{"formula": "CuZnO₂", "sg": "#156", "xc": "r²SCAN+rVV10", "density of states within about 0.2 eV of the Fermi level [states/eV per atom]": 0.631, "mean Fermi velocity [10⁵ m/s]": 2.260}
{"formula": "Li₄Cu₂GeSb", "sg": "#115", "case": "(100) biaxial strain, ε = +3.6%", "xc": "PBE+D3(BJ)", "density of states within about 0.2 eV of the Fermi level [states/eV per atom]": 0.214}